We ran r²SCAN on As substituting for Si (next to 3 Ge and 1 Si) in SnGe7Si4 [Pm] (12.5% As) and found that its calculated gap between filled and empty levels is 0.000 eV.

We ran HSE on VIn2AlO6 [R3] and found that its calculated gap between filled and empty levels is 2.363 eV and its largest spin moment on one atom is 1.654 μB.

When CdZn2O3 [Pm] is calculated with PBEsol+D3(BJ), the calculated gap between filled and empty levels is 0.084 eV.

We ran HSE on CaMgP [I4/mmm] and found that its calculated gap between filled and empty levels is 0.147 eV.

When Pb replacing Ti (6-fold site) in Ti4AlN3 [P63/mmc] (4.17% Pb) is calculated with HSE, the calculated gap between filled and empty levels is 0.000 eV.

When Ru substituting for Al (site 1 of 4) in kyanite (Al2SiO5) [P-1] (1 in 8) is calculated with BLYP, the calculated gap between filled and empty levels is 0.203 eV.

When Ti replacing Sc (site 3 of 5) in Sc5InGaN7 [R3m] (20% Ti) is calculated with GGA-PBEsol, the calculated gap between filled and empty levels is 0.000 eV.

When Pb replacing Bi in a sheet of Bi2Sb2S3Te3 (1 in 4) is calculated with HSE12, the calculated gap between filled and empty levels is 0.133 eV.